formula, system, method, remark, nuclear quadrupole coupling constant C_Q of ¹⁷O [MHz], electric-field-gradient (EFG) asymmetry η
amorphous InGaZnO4 of low density (5.53 g/cm³), "O atom (bonded to 1 In, 1 Ga and 1 Zn; 3.07 Å from the defect) at interstitial H (charge -1; as H on metal; nearest metals Zn at 1.7 Å, Ga at 1.8 Å, Zn at 2.2 Å, Ga at 2.9 Å and Ga at 3.1 Å)", r2SCAN, such values missed their lab check; a learned potential made the glass; usually not the lowest form at this charge, 4.22, 0.62